{"formula": "monoclinic AgSbS2", "sg": "C2/c", "xc": "HSE06 hybrid DFT", "calculated bandgap [eV]": 2.0, "expt.": "band gap = 1.7 eV (miargyrite)"}
{"formula": "Mg5 Sn2", "sg": "P4_2/mnm", "xc": "r2SCAN+rVV10", "crystallographic density Dx [g cm⁻³]": 3.51, "ΔE vs. competing phases [meV/atom]": 162, "E_coh [eV/atom]": 2.35, "DOS at the Fermi level [per eV per atom]": 0.30}
{"formula": "γ-LiBO2", "xc": "r2SCAN+rVV10", "κph,a (300 K, r2SCAN BTE) [W m⁻¹ K⁻¹]": 36.10, "κ_lat,b (300 K, BTE, r2SCAN) [W m⁻¹ K⁻¹]": 36.10, "r2SCAN BTE lattice thermal conductivity along c at 300 K [W m⁻¹ K⁻¹]": 39.54, "phonon mean-free-path at a normalised accumulated thermal conductivity of 0.5 at 300 K (Peierls–Boltzmann equation, r²SCAN) [nm]": 74.8, "isotopically pure average lattice thermal conductivity at 300 K (r2SCAN, BTE) [W m⁻¹ K⁻¹]": 38.53, "fractional four-phonon contribution to the inverse lifetime of heat-carrying phonons at 300 K from Boltzmann transport theory at the r2SCAN level [%]": 4.0}
{"formula": "otavite (CdCO3)", "sg": "R-3c", "xc": "r2SCAN+rVV10", "crystallographic density Dx [g cm⁻³]": 5.05, "ΔE vs. competing phases [meV/atom]": -192, "E_coh [eV/atom]": 5.06, "expt.": "density = 5.024 g/cm³ (otavite, X-ray cell)"}
{"formula": "As2 Rh1", "sg": "P2_1/c", "case": "bands: hse06, direction: fastest, kelvin: 300, field: 100, length: 50, screening: 0.001", "xc": "ensemble Monte Carlo (on r2SCAN's valleys corrected by HSE06, with an input set by hand)", "remark": "with an input chosen by hand, still rising where the simulation ends", "electron peak velocity v_peak [10⁷ cm/s]": 0.34}
{"formula": "S2 Sn1", "sg": "Fdd2", "xc": "HSE06 hybrid DFT", "calculated minimum direct band gap [eV]": 3.20, "expt.": "S2 Sn1 (CdI2 type, P-3m1): smallest direct gap = 2.88 eV (single crystal, forbidden direct transitions, optical absorption)"}
{"formula": "rhombohedral BiFeO3", "sg": "R3c", "xc": "r2SCANh", "ΔHf [eV/atom]": -1.5}
{"formula": "HfAu", "sg": "Pm-3m", "case": "(111) surface", "xc": "DFT (PBEsol)", "surface energy γ [J/m²]": 1.7}